## pristine W(110) compared with an amorphous Si3N4 surface carrying 4.3 NH2 and 4.3 NH groups per nm², initial uptake of HfCl4 after the inhibitor 1-hexene (100 Pa; a layer with a one-molecule gap in each cell wherever it stays), precursor pressure of 10 Pa
transition-state theory on r²SCAN+rVV10 (no better than guessing on published processes) results
remark: this method missed its lab check on sticking probabilities; first steps on ideal surfaces, not a film's selectivity; one patch of a glass that a learned potential made; the slab has a lower form; this approach missed its lab check on selectivity; uptake on Si3N4 may be too high; uptake on W(110) is rough
log10(R_W(110)/R_Si3N4) for uptake at 150 °C: -1.0

## the gas-phase dissociative ionization e⁻ + BMe(OiPr) → BMe + OiPr⁺ (rearranged) + 2 e⁻
ωB97M-V//ωB97X-D3(BJ) results
remark: not checked against measurements
thermochemical onset at 0 K: 10.19 eV

## methylated amorphous SiO2 (a model of SiOCH), with 2.8 Si-CH3 and 1.4 OH per nm², reaction PhSH → SPh* + H* (by S-H scission, opening one of the surface's Si-O bonds; PhSH = benzenethiol), 1.45 nm² cell
r²SCAN+rVV10 results
remark: not checked against measurements; one patch of a glass that a learned potential made; the slab may have a lower form
ΔE_rxn (separated reactants → adsorbed products): -1.23 eV

## non-crystalline HfO2 with 6.7 F atoms per square nanometre, reaction Hf* + 4 F* + 2 CO(g) → Hf vacancy + HfF4(CO)2(g) at a top Hf atom (originally bonded to 5 F and 1 O), cell area 1.19 nm²
rev-vdW-DF2//r²SCAN+rVV10 results
remark: not checked against measurements; one patch of a glass that a learned potential made; the surface is metastable, as it has a lower form
total reaction energy per atom removed: 2.90 eV

## gas-phase dissociative ionization e⁻ + TeCl(NHMe) → Te(NHMe) + Cl⁺ + 2 e⁻
PBE0-D3(BJ)//ωB97X-D3(BJ) results
remark: not checked against measurements
thermochemical onset at 0 K: 15.75 eV

## corundum-type Ga2O3, Na replacing Ga (NaGa), q = -2
DFT-PBEsol results
nearest-neighbor Na–O distance (3 O atoms): 2.10 Å
force constant k of the Na–O stretch (3 nearest O atoms): 5.2 eV/Å²
distance from Na to each of its 4th through 6th closest O neighbors: 2.27 Å
k_stretch(Na–O) for the 4th–6th nearest O: 1.7 eV/Å²

## gas-phase dissociative electron attachment e⁻ + InMe(OH)2 → InMe(OH)⁻ + OH
r²SCAN-D4//ωB97X-D3(BJ) results
remark: not checked against measurements
thermochemical onset at 0 K: 2.03 eV

## a-InGaZnO4, O atom (neighbours Ga at 1.88 Å (which has 5 O), Zn at 1.93 Å (5 O), In at 2.13 Å (6 O)), quenched, defect-free, sample ID 7, 1 eV broadening applied, energy calibrant: measured ZnO peak
r²SCAN with a full core hole results
remark: such values missed their lab check; a learned potential made the glass
X-ray absorption onset E_onset at the O K edge (0.25 Mb criterion): 531.68 eV
O K-edge XAS centroid (528–548 eV): 538.82 eV
position of the 1st of 4 absorption peaks at the O K edge: 533.6 eV
energy position of oxygen K-edge XANES peak 2 of 4: 538.4 eV
O K-edge XANES peak position (peak 3 of 4): 540.7 eV
oxygen K-edge absorption peak energy (4th of 4 peaks): 547.3 eV

## amorphous Si3N4 with 4.3 NH2 and 4.3 NH per 100 Å² of surface, methoxo(methyl)bis(methylcyclopentadienyl)hafnium adsorbed on a full inhibitor layer of acetylacetone (enol) (bound by Hacac + NH2* → C5H7O2* + NH3; 3.4 per nm²), less one molecule per cell,, supercell area of 1.16 nm²
transition-state theory on ωB97M-V//r²SCAN+rVV10 results
remark: not checked against measurements; one patch of a glass that a learned potential made; the slab has a lower form; with estimated vibrations
molecular desorption activation energy from the local Arrhenius slope at 250 °C: 0.98 eV
log10 of the rate coefficient for molecular desorption in s⁻¹ at 150 °C: 7.1
log10 of the rate coefficient for molecular desorption in s⁻¹ at 250 °C: 9.3
log10 of the rate coefficient for molecular desorption in s⁻¹ at 350 °C: 10.8

## the aqueous cleavage of the Si-O bond of Si(CH=CH2)(OH)2-OSiH3 (a cluster model of a low-k film or a silane's monolayer) by HF, 3 further explicit waters, etchant at 1 mol/L, associative path
ωB97M-V/SMD//B3LYP-D4 results
remark: this method missed its lab check
Gibbs free energy of activation ΔG‡ at 25 °C for the greatest climb from the reactants or any previously reached minimum: 53.4 kJ mol⁻¹
log10 of the Eyring rate constant per bond (s⁻¹) at 25 °C and 1 M etchant: 3.4
log_10 of the second-order transition-state theory rate constant per bond in M⁻¹ s⁻¹ (25 °C, dilute limit): 3.4

## anatase TiO2 co-doped with 1 Al and 1 P on Ti sites per 16 formula units, space group P1, fully optimized lattice, most stable atomic arrangement found, axes referred to ideal anatase with a ≤ b
DFT (LDA) results
remark: not checked against measurements; the cell is polar, so this may be a frozen ferroelectric's response; one mode may be slightly unstable; includes local shifts around the defects
ionic polarisation (point-charge model, formal valences): 10.4 μC/cm2

## wurtzite AlN (P6_3mc), antisite N on the Al sublattice (NAl), charge state -3, total spin 1/2, approximate point group C1
hybrid DFT (HSE06) results
sum of Al atomic spin populations: 0.07 electrons
sum of N atomic spin populations: 0.93 electrons

## gaseous RhMe, name: methylrhodium
binary-encounter-Bethe (BEB) theory on Hartree-Fock orbitals with an ωB97M-V threshold results
remark: not checked against measurements; Hartree-Fock's electronic state may differ from DFT's; a ground state's spin is unsure
kiz (Maxwellian, Te = 2 eV): 5.2e-16 m³/s
kiz (Maxwellian, Te = 3 eV): 3.2e-15 m³/s
kiz (Maxwellian, Te = 5 eV): 1.7e-14 m³/s
kiz (Maxwellian, Te = 10 eV): 7.5e-14 m³/s

## an adatom of Mo on free-standing monolayer 2H-WSe2
hybrid DFT (HSE06) results
remark: the same atoms are lower as another defect; such sites, shapes and spins missed their lab check
z(Mo) − z(outer atomic plane), charge state q = 0: 2.28 Å
Bader (QTAIM) charge of the Mo atom, q = 0: 0.29 e

## H-passivated Si(001)-(2×1) with rebonded SB step edges, reaction Si2H6(g) + H* → Si2H5* + H2(g) (exchange with a surface group; the molecule's Si atom gives one of its own H atoms to the leaving group, and takes the surface's) at a surface Si atom that is rebonded to a step, surface supercell of 4.73 nm²
ωB97M-V//r²SCAN+rVV10 results
remark: not checked against measurements
ΔE‡ (from the adsorbed state): 2.30 eV
apparent activation energy (TS relative to the separated reactants): 1.77 eV
reverse barrier from the adsorbed products: 2.14 eV
Ea,overall incl. desorption (largest energy increase from any state to a later one): 2.30 eV

## H:Si0.5Ge0.5(100)-(2×1) with both atoms of every dimer singly H-terminated, F atom (bonded to Si of the surface; F-surface Si 1.62 Å; one of 2 alike) of reacted ClF3 (split into Cl (on Si) and 3 × F (on Si)), 0.82 nm⁻² coverage
HSE06 ΔSCF on r²SCAN+rVV10 geometries results
remark: one random arrangement of the alloy; other products may be lower
EB(F 1s) (adsorbate-free surface E_vac = 0, calibrated to one experimental line): 690.05 eV

## the reaction CCHCHC(CH)CHC* → CCHCHC(C)CHC* + H* on Rh(111)
harmonic transition-state theory on RPBE//rev-vdW-DF2 results
lg(k_fwd/s⁻¹) at 200 °C: 11.5
lg(k_fwd/s⁻¹) at 300 °C: 11.9
lg(k_fwd/s⁻¹) at 400 °C: 12.2
log10 of the site-normalized backward rate constant in s⁻¹ at unit coverages, 300 °C: 8.1

## isolated ZnO(11-20) slab of 10 cation planes built from the P6_3mc wurtzite phase, adsorbate-free
one-shot HSE06 on r²SCAN+rVV10 orbitals and geometries results
remark: not checked against measurements; the k-mesh can miss a band edge
ionization energy averaged over both surfaces: 7.31 eV
electron affinity averaged over both surfaces: 4.53 eV
computed band gap Eg (counting any surface states): 2.78 eV

## oxygen vacancy in amorphous Ga–Zn–O (Ga:Zn = 1:5), sample #6, 150 atoms
DD-PBE0 + transition-state theory with r²SCAN prefactors results
remark: a learned potential made the glass; not checked against measurements; corrected for the glass's own relaxation
Arrhenius activation energy of the defect diffusivity (q = +2, 100–400 °C): 1.28 eV
log10 of the diffusion pre-exponential factor D0 in cm²/s, charge state +2, 100 to 400 °C: -1.6

## Hf2Si2O5N2 (amorphous), reaction Si-O + H2O → Si-OH + H-O of one molecule with one Si-O bond, Si–O scission at a site chosen as representative, 1.59 Å bond, target Si bound to 4 O, leaving-group O shared by 1 Si and 1 Hf with a bridging angle of 129°
r²SCAN+rVV10 results
remark: not checked against measurements; a learned potential made the glass; other bonds change too; the search is unsure in glasses with a metal
E(pre-reaction complex) − E(empty glass) − E(free molecule): 0.55 eV

## 3R-InSe, F replacing Se (FSe), site 3a, first shell 3 × In at 2.65 Å on average, μi = μi(elemental)
r²SCAN+rVV10 with HSE06 band edges results
remark: not checked against measurements
defect formation energy at mid-gap: -1.38 eV
defect charge state q (EF at midgap): 1 e

## Pt2CuIn (P4/mmm)
r²SCAN (VASP) results
remark: not checked against measurements
ρλ along the a axis at constant λ: 19.0 ×10⁻¹⁶ Ω m²
ρ₀λ product along c (constant mean free path approximation): 12.0 ×10⁻¹⁶ Ω m²
direction-averaged ρ₀λ product (constant mean free path approximation): 15.9 ×10⁻¹⁶ Ω m²

## (211) twin boundary in θ-CuAl2
DFT (r2SCAN) results
remark: not checked against measurements
work of separation, W_sep: 2.20 J/m^2

## F on O's site in amorphous Ga-Zn oxide (Ga:Zn = 2:1), at an O site originally bonded to Zn at 1.93 Å, Ga at 1.93 Å, Ga at 1.95 Å, Zn at 2.08 Å
HISS results
remark: a learned potential made the glass; not checked against measurements; one site in one model; may include the glass's own relaxation
(+1/-1) thermodynamic transition level below the conduction band edge: 0.19 eV